Calculated properties

Within optB88-vdW//rev-vdW-DF2, the elementary step *MoH → *Mo + *H on Mo(321) (remark: this method puts whole depositions too far uphill) is found to have a reaction energy with each species adsorbed separately of -0.10 eV.
Within RPBE, silicon impurity at the (10-13)[1-210] symmetric tilt boundary in hexagonal close-packed ruthenium (solute coverage of one atom per 0.67 nm²) (remark: only its sign in r2SCAN was checked against measurements) is found to have a Rice-Wang embrittlement energy per solute atom, signed negative for embrittlers and positive for cohesion enhancers, solute at its lowest-energy site on either fracture surface of -0.78 eV.